## Ag2HgGeTeS3 (space group Cm), gap: own, wavelength: 2000, thickness: 500
r2SCAN with independent particles and r2SCANh's gap, at 2000 nm results
refractive index at 2000 nm (for photon energies below the direct gap): 2.89
birefringence at 2000 nm (if below the direct band gap): 0.133